orthorhombic AuGaZnZr (Pmmm, #47) by r2SCAN -> 4d-projected local density of states at the Fermi level per eV per zirconium atom 1.04, 5d-projected local density of states at the Fermi level per eV per gold atom 0.15, 3d-projected local density of states at the Fermi level per eV per zinc atom 0.010, 4s-projected local density of states at the Fermi level per eV per gallium atom 0.011, 4p-projected local density of states at the Fermi level per eV per gallium atom 0.25
monoclinic BCNd2 (C2/m, #12) by r2SCAN+rVV10 -> 5d-projected local density of states at the Fermi level per eV per neodymium atom 0.75, 2p-projected local density of states at the Fermi level per eV per boron atom 0.18, 2p-projected local density of states at the Fermi level per eV per carbon atom 0.16
tetragonal Co2InTi (P4/mmm, #123) by r2SCAN -> 3d-projected local density of states at the Fermi level per eV per cobalt atom 0.46, 3d-projected local density of states at the Fermi level per eV per titanium atom 0.47, 5s-projected local density of states at the Fermi level per eV per indium atom 0.020, 5p-projected local density of states at the Fermi level per eV per indium atom 0.30
rhombohedral Au4MgSc3 (R-3m, #166) by r2SCAN -> 3d-projected local density of states at the Fermi level per eV per scandium atom 0.75, 5d-projected local density of states at the Fermi level per eV per gold atom 0.075
tetragonal BiIn2Mg9 (P4/mmm, #123) by r2SCAN -> 5s-projected local density of states at the Fermi level per eV per indium atom 0.053, 5p-projected local density of states at the Fermi level per eV per indium atom 0.66, 6s-projected local density of states at the Fermi level per eV per bismuth atom 0.026, 6p-projected local density of states at the Fermi level per eV per bismuth atom 0.34
triclinic Ag2Cl8SnTl (P-1, #2) by r2SCAN+rVV10 -> 6s-projected local density of states at the Fermi level per eV per thallium atom 0.75, 6p-projected local density of states at the Fermi level per eV per thallium atom 0.013, 4d-projected local density of states at the Fermi level per eV per silver atom 0.14, 5s-projected local density of states at the Fermi level per eV per tin atom 0.007, 5p-projected local density of states at the Fermi level per eV per tin atom 0.003, 3p-projected local density of states at the Fermi level per eV per chlorine atom 0.15
orthorhombic Ba2Cu4LaO8 (Cmmm, #65) by r2SCAN -> 5d-projected local density of states at the Fermi level per eV per barium atom 0.011, 5d-projected local density of states at the Fermi level per eV per lanthanum atom 0.005, 4f-projected local density of states at the Fermi level per eV per lanthanum atom 0.005, 3d-projected local density of states at the Fermi level per eV per copper atom 0.23, 2p-projected local density of states at the Fermi level per eV per oxygen atom 0.12
ZrTiCu2 (P4/mmm) by r2SCAN -> 4d-projected local density of states at the Fermi level per eV per zirconium atom 0.61, 3d-projected local density of states at the Fermi level per eV per titanium atom 0.76, 3d-projected local density of states at the Fermi level per eV per copper atom 0.089
orthorhombic HfMnW (Imma, #74) by r2SCAN -> 5d-projected local density of states at the Fermi level per eV per hafnium atom 0.38, 5d-projected local density of states at the Fermi level per eV per tungsten atom 0.36, 3d-projected local density of states at the Fermi level per eV per manganese atom 0.44
tetragonal Ni6SnTa (P4/mmm, #123) by r2SCAN -> 5d-projected local density of states at the Fermi level per eV per tantalum atom 0.55, 3d-projected local density of states at the Fermi level per eV per nickel atom 0.44, 5s-projected local density of states at the Fermi level per eV per tin atom 0.007, 5p-projected local density of states at the Fermi level per eV per tin atom 0.60
tetragonal MoNbTiZn (P4mm, #99) by r2SCAN -> 3d-projected local density of states at the Fermi level per eV per titanium atom 0.89, 4d-projected local density of states at the Fermi level per eV per niobium atom 1.12, 4d-projected local density of states at the Fermi level per eV per molybdenum atom 0.73, 3d-projected local density of states at the Fermi level per eV per zinc atom 0.024
ZrNi6Al (P4/mmm) by r2SCAN -> 4d-projected local density of states at the Fermi level per eV per zirconium atom 0.12, 3d-projected local density of states at the Fermi level per eV per nickel atom 0.61, 3p-projected local density of states at the Fermi level per eV per aluminum atom 0.072